Formula; System; Functional; Remark; Bader charge of the reacting O atom at the transition state [e]; Bader charge of the reacting Si atom at the transition state [e]; Bader charge of the reacting Ta atom at the transition state [e]; Bader charge of the reacting N atom at the transition state [e]
α-cristobalite SiO2(101) surface with a single-silanol density of 4.9 nm⁻²; "reaction O-SiMe3* + Ta(NMe2)5 → O-Ta(NMe2)4* + SiMe3(NMe2) (inhibitor's displacement; following O-H* + SiMe3(NMe2) → O-SiMe3* + HNMe2; the grafted Si is bonded to one O of the surface), 1.63 nm² cell"; r2SCAN+rVV10; the saddle covers only part of the step; -1.60; 2.94; 2.60; -1.40